Computed values

rVV10 gives AuBr (Cmme, no. 67) (remark: without LO-TO splitting) a highest zone-center phonon frequency of 219 cm⁻¹.
PBEsol predicts that CdMg₂O₃ (P6̄m2, no. 187) (remark: without LO-TO splitting) has a highest zone-center phonon frequency of 599 cm⁻¹.